Within DD-PBE0 on HSE06 geometries, F on the C site next to vanadium on the Si site in 4H-silicon carbide (No. 186) (4H, charge +2, S = 1, hexagonal C site and quasi-cubic Si site, approximately C1 symmetry) is found to have a total spin population on the C atoms of -0.01 electrons, a total spin population on the F atoms of 0.05 electrons, a total spin population on the Si atoms of 0.10 electrons and a total spin population on the V atoms of 1.87 electrons. Within transition-state theory on PBEsol, Pb_1 on Pd(111) (remark: the same calculation in r2SCAN+rVV10 missed its lab check on barriers) is found to have a hopping rate per path in the easiest direction at 25 °C of 1.6e+10 s⁻¹ and a hopping rate per path in the easiest direction at 100 °C of 3.7e+10 s⁻¹. Within HSE06 ΔSCF on r2SCAN+rVV10 geometries, an I atom (in H2ISi; bonded to Si, and to In of the surface) of reacted SiH2I2 (split into H2ISi (on In and P) and I (on In)) on bare InP(110) (coverage 0.68 per nm²) (remark: not checked against measurements; other products may be lower) is found to have an I 3d5/2 core-level shift (CLS) from the line of I bound to Si in gas-phase SiH₂I₂ of -1.18 eV. The etch step (*O)3SiCl + HF(g) + HF(g) → (*O)2SiClF + *OH + HF(g) (HF breaking the Si-O back bond, with a second HF as the proton's relay) on α-cristobalite SiO2(101) with 4.9 Cl per nm² (1.63 nm² cell) was studied in HSE06-D3(BJ)//r2SCAN+rVV10 with a CCSD(T) cluster correction (remark: not checked against measurements), where its co-adsorption energy of the two reactant molecules (negative if bound) equals -0.48 eV, its ΔE (separated reactants → separated products) equals 0.66 eV and its energy change on forming the adsorbed products from the separated reactants equals 0.51 eV. Within harmonic transition-state theory on optB88-vdW//rev-vdW-DF2, the reaction CHCHCHCHCCHCH* → CHCHCCHCHCHC* + H* on Ni/Si-terminated NiSi(010) (axes b < a < c) (remark: the same calculation in rev-vdW-DF2 missed its lab check on barriers) is found to have a log10 of the forward rate constant in s⁻¹ at 200 °C of 2.7, a log10 of the forward rate constant in s⁻¹ at 300 °C of 4.5 and a log10 of the forward rate constant in s⁻¹ at 400 °C of 5.8. Within HSE06 ΔSCF on r2SCAN+rVV10 geometries, a surface O atom (bonded to Si, and to B of the adsorbate; accepting 2 H bonds from N; 0.1 Å below the adsorbate-free surface's top heavy atom) beside intact adsorbed BCl3 on β-Si3N4(0001) with 6.0 OH and 6.0 NH per nm² (coverage 0.67 per nm²) (remark: its lab check passed, but had no case like this; the surface is metastable, as it has a lower form; a bond of the surface opens) is found to have an O 1s core-level binding energy (CLBE, from the surface's pre-adsorption vacuum level, aligned to one measured peak) of 537.23 eV. Si-site B near the boundary between SiO₂ and polar-face 4H-SiC (1.5 Å into the 4H-SiC from interface 2, the C face, (000-1), of 4H-SiC against SiO2, at a site bonded to 4 C, Fermi level at the VBM of 4H-SiC, against α-rhombohedral B and Si) was studied in HISS (remark: one site in one model; not checked against measurements), where its formation energy of the defect with charge q = +1 equals 1.67 eV, its formation energy of the defect with charge q = 0 equals 2.52 eV and its formation energy of the defect with charge q = -1 equals 3.88 eV. Within DD-PBE0 on HSE06 geometries, B on the Al site next to Ca on the Al site (B_Al–Ca_Al) in wurtzite aluminum nitride (No. 186) (charge +1, spin 1, about C1 symmetry, nucleus: B with 3 N at 1.45 to 1.54 Å, part of the defect, 2.82 Å from the atom with the most spin) is found to have an isotropic hyperfine parameter a for ¹¹B of 0.38 MHz, a dipolar hyperfine coupling T of ¹¹B (A∥ = a_iso + 2T) of 0.34 MHz, a CQ(¹¹B) of 3.47 MHz and a spin density integrated over the atom's Voronoi cell of -0.001 electrons. Within r2SCAN, a Zn atom (bonded to 5 O; to 4 O without the defect; 3.94 Å from the defect) at an O vacancy (charge +2; the missing O was bonded to 1 Ga and 2 Zn; nearest metals Zn at 2.4 Å, Ga at 2.4 Å, Zn at 3.0 Å, Zn at 3.2 Å and Zn at 3.5 Å) in Ga-Zn-O in the amorphous phase (Ga:Zn at. ratio 1:2) (remark: not checked against measurements; a learned potential made the glass; without the cell's charged background, about 0.2 eV higher per unit of positive charge; with the core hole its sign may differ) is found to have an initial-state Zn 1s binding energy relative to the average for zinc in the defect-free film of 0.23 eV and an initial-state contribution to the Zn 1s binding energy shift, referenced to the same atom with no defect present of -0.24 eV. a 180° domain wall lying on (112̄0) in R3c LiTaO₃ (Y-oriented 180° wall, strained biaxially by -3% normal to the polar axis) was studied in HSE06 on r2SCAN+rVV10 geometries (remark: not checked against measurements), where its Ea for one-step motion of the whole domain wall, per unit area equals 40.2 mJ/m². A Ga atom (bonded to 4 O; 3.21 Å from the defect) at an O vacancy (charge +2; the missing O was bonded to 1 In, 1 Ga and 1 Zn; nearest metals Zn at 2.5 Å, In at 2.8 Å, Ga at 2.9 Å, Ga at 3.2 Å and Zn at 3.3 Å) in non-crystalline In–Ga–Zn oxide with [In]:[Ga]:[Zn] = 1:2:1 was studied in LAK on r2SCAN geometries (remark: such values missed their lab check; a learned potential made the glass), where its ⁷¹Ga NMR quadrupolar coupling parameter C_Q equals 12.8 MHz. Within r2SCAN+rVV10, a (111)-oriented BaTiO₃/BaZrO₃ perovskite superlattice (1:1 cation layers per repeat, no external stress) (remark: not checked against measurements) is found to have an energy with respect to 0.5 BaTiO₃ + 0.5 BaZrO₃ in their perovskite phases of -7.9 meV per formula unit. An O atom (bonded to 1 In, 1 Ga and 2 Zn; 3.09 Å from the defect) at an O vacancy (charge 0; the missing O was bonded to 3 In and 1 Zn; nearest metals In at 1.9 Å, Zn at 1.9 Å, In at 2.1 Å, In at 3.2 Å and Zn at 3.5 Å) in non-crystalline In–Ga–Zn oxide with [In]:[Ga]:[Zn] = 3:2:1 was studied in r2SCAN (remark: not checked against measurements; a learned potential made the glass; it may ionize in a larger cell; with the core hole its sign may differ), where its initial-state O 1s binding energy relative to the average for oxygen in the defect-free film equals 0.53 eV and its initial-state contribution to the O 1s binding energy shift, referenced to the same atom with no defect present equals 0.10 eV. Within r2SCAN, a Ga atom (bonded to 5 O; to 4 O without the defect; 3.85 Å from the defect) at an O vacancy (charge 0; the missing O was bonded to 3 Ga; nearest metals Ga at 1.4 Å, Ga at 1.8 Å, Ga at 2.2 Å, Ga at 3.4 Å and Ga at 3.4 Å) in In-Ga-O in the amorphous phase (In:Ga at. ratio 1:5) (remark: such values missed their lab check; a learned potential made the glass) is found to have a ⁷¹Ga NMR quadrupolar coupling parameter C_Q of -22.3 MHz and a quadrupole asymmetry parameter η of 0.17. Within TASK on r2SCAN+rVV10 geometries, an orthorhombic (Pca2_1) Hf₀.₅Zr₀.₅O₂(001) ferroelectric capacitor with Mo(110) electrodes at zero bias (8 cation planes thick, ordered alloy, bcc Mo strained to fit the film, abrupt single-domain model, polarization counted from cubic fluorite, with Sr in place of all the outermost cations and 1 O removed for each outermost cation at its top interface, at the bottom electrode) (remark: the same calculation in r2SCAN+rVV10 missed its lab check; includes any change in the interface's bonding) is found to have a ferroelectric modulation of the electron barrier height (polarisation away from minus towards the electrode) of 0.45 eV. Within r2SCAN, an O atom (bonded to 2 In and 1 Zn; to 2 In and 2 Zn without the defect; 3.00 Å from the defect) at an O vacancy holding one H (charge -1; as H on metal; the missing O was bonded to 2 In and 2 Zn; nearest metals Zn at 1.7 Å, In at 2.2 Å, Zn at 2.3 Å, In at 2.6 Å and Zn at 3.7 Å) in amorphous In-Ga-Zn oxide (In:Ga:Zn = 3:1:1) (remark: such values missed their lab check; a learned potential made the glass; it may ionize in a larger cell; metals trap two of the electrons, and in HSE06 such forms are almost never as stable as charge +1) is found to have a NQCC C_Q for ¹⁷O of 4.41 MHz and a quadrupole asymmetry parameter η of 0.29.